| crystal | system | theory | remark | result |
|---|---|---|---|---|
| H interstitial in 2:1:1 (In:Ga:Zn) amorphous In-Ga-Zn oxide | S6 (171-atom structural model) | DD-PBE0 + transition-state theory with r2SCAN prefactors | a learned potential made the glass; the activation energy is too high, to judge by measurements | Arrhenius activation energy of the defect diffusivity (q = +1, 100–400 °C) 1.20 eV; log10 of the frequency factor D0 for diffusion in cm²/s, charge +1, 100–400 °C -1.3 |
| amorphous HfO2 with 6.7 OH per nm² | HfCl4 adsorbed on a full inhibitor layer of (dimethylamino)trimethylsilane (bound by SiMe3(NMe2) + H* → SiC3H9* + C2H7N; 2.5 per nm²), 1.19 nm² cell | transition-state theory on rev-vdW-DF2//r2SCAN+rVV10 | not checked against measurements; one patch of a glass that a learned potential made; with estimated vibrations | molecular desorption activation energy from the local Arrhenius slope at 250 °C 0.79 eV; 150 °C rate constant for desorption as the intact molecule, as log10(k/s⁻¹) 9.5; 250 °C rate constant for desorption as the intact molecule, as log10(k/s⁻¹) 11.3; 350 °C rate constant for desorption as the intact molecule, as log10(k/s⁻¹) 12.5 |
| amorphous indium gallium zinc oxide with an atomic ratio of In:Ga:Zn = 1:3:6 | O atom (bonded to 2 In and 2 Zn at 1.94 to 2.21 Å), defect-free, melt-quenched sample 1 | r²SCAN | such values missed their lab check; a learned potential made the glass; the sign means little, as η is near 1 | nuclear quadrupole coupling constant C_Q of ¹⁷O -1.51 MHz; quadrupolar asymmetry 0.91 |
| amorphous SiOCN with 11% H and one added In atom | for q = 0, averaged over cells with only the lowest-energy site of each counted | r²SCAN | this method missed its lab check; the glass is a bond-switching model | minimum interatomic distance to In 2.56 Å |
| C3H4N2 binding to [Ga(C3H4N2)(H2O)5]³⁺ in water (giving [Ga(C3H4N2)2(H2O)4]³⁺ + H2O) | ligand, in any protonation state: pyrazole | r2SCAN-D4/SMD//B3LYP-D4 with 12 explicit outer waters | the same calculation in ωB97M-V/SMD missed its lab check; the method's mean absolute error on like measurements is 1.9 log units | log stability constant (log₁₀ K) at 25 °C 2.8 |
| the reaction TiBr4(g) + 8 SiH3Cl(g) → TiSi2(s) + 2 SiBr2(g) + 4 SiCl2(g) + 12 H2(g) | - | rev-vdW-DF2 | this method missed its lab check, putting depositions too far uphill | electronic contribution to the reaction energy 7.62 eV; reaction Gibbs energy at 200 °C with all gaseous species at partial pressures of 1 bar 1.73 eV; reaction Gibbs energy at 300 °C with all gaseous species at partial pressures of 1 bar 0.64 eV; reaction Gibbs energy at 400 °C with all gaseous species at partial pressures of 1 bar -0.46 eV |
| gas-phase dissociative electron attachment e⁻ + IrMeCl2 → IrMeCl + Cl⁻ | - | CCSD(T)//ωB97X-D3(BJ) | not checked against measurements; a ground state's spin is unsure | thermochemical onset at 0 K 0.11 eV |
| HF-mediated Si–O bond hydrolysis in SiF3–OSiH3 (SiO2 cluster model) in water | with 3 extra explicit water molecules and 1 M etchant, via an associative route other than the lowest route identified | LC-ωPBE-D3(BJ)/SMD//B3LYP-D4 | this method missed its lab check | Gibbs free energy barrier at 25 °C (largest rise from the reactants or any preceding minimum) 56.0 kJ/mol |